Computed values

At the r²SCAN level, BaNb4O11 (P6322) shows a mass density of 5.25 g/cm3, an energy above the convex hull of competing phases of 22 meV atom⁻¹ and an E_coh of 6.69 eV atom⁻¹. At the r²SCAN level, CuAl₂SiBS₇ (P3₁, No. 144) shows a mass density of 2.51 g/cm3 and an E_coh of 4.32 eV atom⁻¹. According to r2SCAN+rVV10, CaCdAsF (P4/nmm) has a mass density of 5.38 g/cm3, an energy above the convex hull of competing phases of 80 meV atom⁻¹ and an E_coh of 3.86 eV atom⁻¹. At the r²SCAN level, Pt4InSn (Cm) shows a mass density of 16.39 g/cm3, an E_coh of 5.16 eV atom⁻¹ and a DOS at E_F of 0.207 per eV per atom. According to r²SCAN, La₃Zn₂Al₃ (Cmcm, No. 63) has a mass density of 5.31 g/cm3, an energy above the convex hull of competing phases of 23 meV atom⁻¹, an E_coh of 3.65 eV atom⁻¹ and a DOS at E_F of 0.36 per eV per atom. At the r²SCAN level, NaYC3 (Pmmn) shows a mass density of 3.00 g/cm3, an energy above the convex hull of competing phases of 150 meV atom⁻¹, an E_coh of 5.71 eV atom⁻¹ and a DOS at E_F of 0.07 per eV per atom. According to r2SCAN+rVV10, Y₃N₂ (R3̄m, No. 166) has a mass density of 5.34 g/cm3, an energy above the convex hull of competing phases of 32 meV atom⁻¹, an E_coh of 6.12 eV atom⁻¹ and a DOS at E_F of 0.39 per eV per atom. According to r²SCAN, YHf₂Ga₉ (P4/mmm, No. 123) has a mass density of 8.48 g/cm3, an energy above the convex hull of competing phases of 43 meV atom⁻¹, an E_coh of 3.96 eV atom⁻¹ and a DOS at E_F of 0.30 per eV per atom. At the r²SCAN level, NiZnAl₂ (P4/mmm, No. 123) shows a mass density of 5.47 g/cm3, an E_coh of 3.59 eV atom⁻¹ and a DOS at E_F of 0.42 per eV per atom. According to r²SCAN, Mn₂Fe₃Si (P6₃/mmc, No. 194) has a mass density of 6.68 g/cm3, an energy above the convex hull of competing phases of 67 meV atom⁻¹, an E_coh of 4.30 eV atom⁻¹ and a DOS at E_F of 0.44 per eV per atom. At the r²SCAN level, Zr₃P (Pnma, No. 62) shows a mass density of 6.35 g/cm3, an energy above the convex hull of competing phases of 19 meV atom⁻¹, an E_coh of 6.04 eV atom⁻¹ and a DOS at E_F of 0.81 per eV per atom. According to r2SCAN+rVV10, Ba₅As₃Br (P6₃/mcm, No. 193) has a mass density of 5.31 g/cm3, an energy above the convex hull of competing phases of 46 meV atom⁻¹ and an E_coh of 4.00 eV atom⁻¹.